IrRu₄Nb₄ (I4/mmm)
functional: DFT (r2SCAN)
average QTAIM atomic volume of Nb: 14.3 Å³
average QTAIM atomic volume of Ru: 16.6 Å³
average QTAIM atomic volume of Ir: 17.3 Å³

Zn₄Au₃PdSr₂ (P4̄m2)
functional: DFT (r2SCAN)
average QTAIM atomic volume of Sr: 19.0 Å³
average QTAIM atomic volume of Pd: 22.9 Å³
average QTAIM atomic volume of Au: 28.0 Å³
average QTAIM atomic volume of Zn: 15.8 Å³

Ca3Fe3N5 (P-1)
functional: DFT (r2SCAN)
average QTAIM atomic volume of Ca: 12.6 Å³
average QTAIM atomic volume of Fe: 9.9 Å³
average QTAIM atomic volume of N: 15.7 Å³

RbNiAsF6 (P3)
functional: r²SCAN+U
average QTAIM atomic volume of Rb: 27.0 Å³
average QTAIM atomic volume of Ni: 9.4 Å³
average QTAIM atomic volume of As: 12.7 Å³
average QTAIM atomic volume of F: 15.4 Å³